DFT results

At the PBEsol level, Ta5NbCN2 (P3m1) shows a volume of 13 Å³ per atom. At the r2SCAN level, V₃Fe₅ intermetallic (R32, #155) (remark: doubtful) shows a lowest optical phonon at the zone centre (negative if imaginary) of 146.8 cm⁻¹. At the MACE-MPA-0 (machine-learned potential) level, Pb₂Cd₂S₃Te (Pm, #6) shows a lowest optical phonon at the zone centre (negative if imaginary) of 26.08 cm⁻¹. At the DD-RSH-CAM level, CsCl-type barium telluride (-1% biaxial strain in the (001) plane) shows a calculated smallest direct gap of 1.686 eV.